{"compound": "hydroxylated α-Al₂O₃(0001) termination with 15.3 μ-OH/nm²", "system": "Cl atom (in AlCl; bonded to Al) of the adsorbed product of the step O-H* + O-AlMeCl* → (O)2AlCl* + CH4 (earlier: AlMe2Cl monomer binds at O-H and loses Me as CH4), adsorbate coverage of 0.73 per nm²", "method": "HSE06 ΔSCF on r2SCAN+rVV10 geometries", "remark": "not checked against measurements; the product may have lower forms", "core-level Cl 2p3/2 binding-energy shift (relative to Cl bonded to Al in gaseous AlMe2Cl) [eV]": -2.13}
{"compound": "Ru(0001), with a full layer of H in fcc hollows", "system": "Cl atom (bonded to Ru of the surface) of reacted Cl2 (split into 2 × Cl (on Ru)), coverage 0.99 per nm²", "method": "RPBE ΔSCF on r2SCAN+rVV10 geometries", "remark": "not checked against measurements; other products may be lower", "core-level Cl 2p3/2 binding-energy shift (relative to Cl bonded to Cl in gaseous Cl2, after adding the adsorbate-free surface's work function) [eV]": -6.43}
{"compound": "clean Cu(111)", "system": "Cl atom (bonded to 3 Cu of the surface) of reacted ZnCl2 (split into ClZn (on Cu) and Cl (on Cu)), adsorbate coverage of 1.14 per nm²", "method": "r2SCAN ΔSCF on r2SCAN+rVV10 geometries", "remark": "not checked against measurements; other products may be lower", "core-level Cl 2p3/2 binding-energy shift (relative to Cl bonded to Zn in gaseous ZnCl2, after adding the adsorbate-free surface's work function) [eV]": -2.94, "initial-state part of the Cl 2p3/2 shift (relative to Cl bonded to Zn in gaseous ZnCl2, after adding the adsorbate-free surface's work function) [eV]": 0.36, "final-state (screening) part of the Cl 2p3/2 shift (relative to Cl bonded to Zn in gaseous ZnCl2, after adding the adsorbate-free surface's work function) [eV]": -3.30}
{"compound": "amorphous SiO₂ with a surface OH density of 4.1 nm⁻²", "system": "Cl atom (in Cl2Ta; bonded to Ta; accepting an H bond from O) of the adsorbed product of the step O-H* + (O)2TaCl3* → (O)3TaCl2* + HCl (earlier: TaCl5 binds at O-H and loses Cl as HCl, then the grafted group loses Cl as HCl to another O-H), adsorbate coverage of 0.69 per nm²", "method": "HSE06 ΔSCF on r2SCAN+rVV10 geometries", "remark": "not checked against measurements; one small patch, and a learned potential made the glass; the surface is metastable, as it has a lower form; the product may have lower forms", "core-level Cl 2p3/2 binding-energy shift (relative to Cl bonded to Ta in gaseous TaCl5, the mean over its unlike such atoms) [eV]": -0.98}
{"compound": "Ir(111), with a quarter layer of O in fcc hollows (2×2)", "system": "Cl atom (bonded to Ir of the surface) of reacted PCl3 (split into Cl2P (on Ir and O) and Cl (on Ir)), coverage 0.98 per nm²", "method": "RPBE ΔSCF on r2SCAN+rVV10 geometries", "remark": "not checked against measurements; other products may be lower", "core-level Cl 2p3/2 binding-energy shift (relative to Cl bonded to P in gaseous PCl3, after adding the adsorbate-free surface's work function) [eV]": -3.81}
{"compound": "hydroxylated m-HfO₂(1̄11) slab with 2.3 singly coordinated and 2.3 bridge-bonded OH groups per nm² of surface", "system": "Cl atom (bonded to Si, and to Hf of the surface; Cl-Si 2.14 Å, Cl-surface Hf 2.99 Å) of intact adsorbed SiCl4, adsorbate coverage of 0.76 per nm²", "method": "HSE06 ΔSCF on r2SCAN+rVV10 geometries", "remark": "not checked against measurements; at best metastable, as a reacted form is lower", "core-level Cl 2p3/2 binding-energy shift (relative to Cl bonded to Si in gaseous SiCl4) [eV]": -1.77}
{"compound": "clean RuAl(110)", "system": "Cl atom (in ClSi; bonded to Si) of reacted Si2Cl6 (split into Cl3Si2 (on Ru) and 3 × Cl (on Al and Ru)), adsorbate coverage of 1.00 per nm²", "method": "PBEsol ΔSCF on r2SCAN+rVV10 geometries", "remark": "not checked against measurements; other products may be lower", "core-level Cl 2p3/2 binding-energy shift (relative to Cl bonded to Si in gaseous Si2Cl6, after adding the adsorbate-free surface's work function) [eV]": -2.20}
{"compound": "clean AlN(101̄0)", "system": "Cl atom (bonded to Al of the surface) of reacted SiMe3Cl (split into C3H9Si (on Al and N) and Cl (on Al)), adsorbate coverage of 1.08 per nm²", "method": "r2SCAN ΔSCF on r2SCAN+rVV10 geometries", "remark": "not checked against measurements; other products may be lower", "core-level Cl 2p3/2 binding-energy shift (relative to Cl bonded to Si in gaseous SiMe3Cl) [eV]": -1.84, "initial-state part of the Cl 2p3/2 shift (relative to Cl bonded to Si in gaseous SiMe3Cl) [eV]": -0.50, "final-state (screening) part of the Cl 2p3/2 shift (relative to Cl bonded to Si in gaseous SiMe3Cl) [eV]": -1.34}
{"compound": "(2×1)-reconstructed Si(100) surface with each dimer atom capped by one F", "system": "Cl atom (bonded to Hf; one of 4 alike) of intact adsorbed HfCl4, adsorbate coverage of 0.85 per nm²", "method": "HSE06 ΔSCF on r2SCAN+rVV10 geometries", "remark": "not checked against measurements; at best metastable, as a reacted form is lower", "core-level Cl 2p3/2 binding-energy shift (relative to Cl bonded to Hf in gaseous HfCl4) [eV]": -1.12}
{"compound": "clean CoSi₂(111) with the surface stacking sequence Si/Co/Si", "system": "Cl atom (bonded to Mo) of intact adsorbed MoO2Cl2, adsorbate coverage of 0.91 per nm²", "method": "PBEsol ΔSCF on r2SCAN+rVV10 geometries", "remark": "not checked against measurements; partly dissociated, with a bond stretched by over 18%", "core-level Cl 2p3/2 binding-energy shift (relative to Cl bonded to Mo in gaseous MoO2Cl2, after adding the adsorbate-free surface's work function) [eV]": -4.01}
{"compound": "buckled-dimer Si₀.₅Ge₀.₅(100)p(2×2) surface without adsorbates", "system": "Cl atom (in Cl2HSi; bonded to Si; one of 2 alike) of reacted SiHCl3 (split into Cl2HSi (on Ge) and Cl (on Si)), adsorbate coverage of 0.82 per nm²", "method": "r2SCAN ΔSCF on r2SCAN+rVV10 geometries", "remark": "not checked against measurements; one random arrangement of the alloy; other products may be lower", "core-level Cl 2p3/2 binding-energy shift (relative to Cl bonded to Si in gaseous SiHCl3) [eV]": -1.88, "initial-state part of the Cl 2p3/2 shift (relative to Cl bonded to Si in gaseous SiHCl3) [eV]": 0.04, "final-state (screening) part of the Cl 2p3/2 shift (relative to Cl bonded to Si in gaseous SiHCl3) [eV]": -1.92}
{"compound": "β-Si₃N₄(0001) surface with 6.0 NH₂ and 6.0 NH groups per nm²", "system": "Cl atom (in Cl4H5HfN3Ta; bonded to Ta; Cl-Ta 2.40 Å) of the adsorbed product of the step Hf-N-H* + TaCl5 → Hf-N-TaCl4* + HCl (earlier: HfCl4 binds at N-H and loses Cl as HCl, then NH3 replaces the grafted group's Cl with NH2, releasing HCl (three times)), adsorbate coverage of 0.67 per nm²", "method": "r2SCAN ΔSCF on r2SCAN+rVV10 geometries", "remark": "not checked against measurements; the product may have lower forms", "core-level Cl 2p3/2 binding-energy shift (relative to Cl bonded to Ta in gaseous TaCl5, the mean over its unlike such atoms) [eV]": -4.72, "initial-state part of the Cl 2p3/2 shift (relative to Cl bonded to Ta in gaseous TaCl5, the mean over its unlike such atoms) [eV]": -3.87, "final-state (screening) part of the Cl 2p3/2 shift (relative to Cl bonded to Ta in gaseous TaCl5, the mean over its unlike such atoms) [eV]": -0.85}
{"compound": "clean TiN(100)", "system": "Cl atom (bonded to Si) of intact adsorbed Si2Cl6, adsorbate coverage of 0.86 per nm²", "method": "PBEsol ΔSCF on r2SCAN+rVV10 geometries", "remark": "not checked against measurements; partly dissociated, with a bond stretched by over 18%; a charge-transfer final state, so the main line may lie higher", "core-level Cl 2p3/2 binding-energy shift (relative to Cl bonded to Si in gaseous Si2Cl6, after adding the adsorbate-free surface's work function) [eV]": -4.06}
{"compound": "clean Mo(110)", "system": "Cl atom (bonded to Mo, and to 3 Mo of the surface) of intact adsorbed MoO2Cl2, adsorbate coverage of 0.89 per nm²", "method": "RPBE ΔSCF on r2SCAN+rVV10 geometries", "remark": "not checked against measurements; partly dissociated, with a bond stretched by over 18%; at best metastable, as a reacted form is lower", "core-level Cl 2p3/2 binding-energy shift (relative to Cl bonded to Mo in gaseous MoO2Cl2, after adding the adsorbate-free surface's work function) [eV]": -2.47}
{"compound": "hydroxyl-terminated MgO(111) with 13.1 bridging OH groups per square nanometer", "system": "Cl atom (bonded to Ti; accepting an H bond from O; one of 4 alike) of intact adsorbed TiCl4, adsorbate coverage of 1.09 per nm²", "method": "PBEsol ΔSCF on r2SCAN+rVV10 geometries", "remark": "not checked against measurements; a bond of the surface opens", "core-level Cl 2p3/2 binding-energy shift (relative to Cl bonded to Ti in gaseous TiCl4) [eV]": -4.95}
{"compound": "clean NiAl(110)", "system": "Cl atom (bonded to Al and Ni of the surface) of reacted PCl3 (split into P (on Al and Ni) and 3 × Cl (on Al and Ni)), adsorbate coverage of 1.08 per nm²", "method": "PBEsol ΔSCF on r2SCAN+rVV10 geometries", "remark": "not checked against measurements; other products may be lower", "core-level Cl 2p3/2 binding-energy shift (relative to Cl bonded to P in gaseous PCl3, after adding the adsorbate-free surface's work function) [eV]": -3.03}